DFT results

formula & space group & theory & energy of formation [eV/atom] \\
\hline
K2Bi4S7 & No. 15 & r²SCAN & -0.70 \\